First-principles data

Task: estimate the r2SCAN+rVV10 result for hexagonal CsDyS₂ (P6₃/mmc, no. 194).
Answer: bulk modulus 48 GPa

Task: estimate the HSE06 result for LiY3SiS7 (P63).
Answer: theoretical least direct gap 3.32 eV and theoretical band gap with spin-orbit coupling 3.21 eV

Task: estimate the r2SCAN result for triclinic Pd₁₃Si₂ (P1̄, no. 2).
Answer: formation energy -0.30 eV/atom

Q: What does r2SCAN+rVV10 give for tetragonal Ag₂MgSbS₄ (I4̄, no. 82)?
A: The site moments (Sb) is 0.09 μB and the site moments (S) is 0.13 μB.

Task: estimate the r2SCAN+rVV10 result for PtSbTe4 (P2/m).
Answer: interband ε2 (0.5 eV) 49, interband ε2 (0.75 eV) 38, interband ε2 (1 eV) 43, interband ε2 (1.25 eV) 38, interband ε2 (1.5 eV) 36 and interband ε2 (2 eV) 32

Task: estimate the r2SCAN+rVV10 result for tetragonal RbTlI₂ (P4/mmm, no. 123).
Answer: formation energy -1.21 eV/atom

Task: estimate the r2SCAN result for LaMg2Ag2In2 (R-3m).
Answer: unscreened plasma energy of free electrons 4.73 eV, least unscreened plasma energy over polarisations 3.92 eV, lowest plasmon 11.13 eV, sunlight absorbed by an opaque piece 41 %, daylight through a 10 nm film 27 % and width of hyperbolic range 0.00 eV

Task: estimate the r2SCAN result for hexagonal Ca₆AlN₅ (P6₃/mcm, no. 193).
Answer: quadrupole coupling size (Al) 28.4 MHz and highest NQR line (Al) 8.52 MHz

Q: What does r2SCAN give for EuGe2-type CaSi₂ (P3̄m1, no. 164)?
A: The permittivity at 633 nm (ε1) is 16 and the permittivity at 633 nm (ε2) is 14.

Task: estimate the r2SCAN result for Li4In3RhO8 (R-3m).
Answer: electrons per atom (filled shells, In 5s) 0.6, band centre from the valence band top (filled shells, In 5s) -5.67 eV, electrons per atom (filled shells, In 5p) 0.7, band centre from the valence band top (filled shells, In 5p) -4.20 eV, electrons per atom (filled shells, Rh 4d) 7.4 and band centre from the valence band top (filled shells, Rh 4d) -1.78 eV

Task: estimate the r2SCAN result for ScRu2Ga (P4/mmm).
Answer: field gradient Vzz (Sc) -0.43 ×10²¹ V/m², field gradient's asymmetry (Sc) 0.00, quadrupole coupling size (Sc) 2.31 MHz, highest NQR line (Sc) 0.495 MHz, field gradient Vzz (Ru) 0.62 ×10²¹ V/m² and field gradient's asymmetry (Ru) 0.00

Q: What does r2SCAN+rVV10 give for Cm2SiCl2 (P-3m1)?
A: The energy above hull is 44 meV/atom, the cohesive energy is 4.83 eV/atom, the density is 7.22 g/cm³, the net moment is 0.00 μB per formula unit and the formation energy with spin-orbit coupling is -1.659 eV/atom.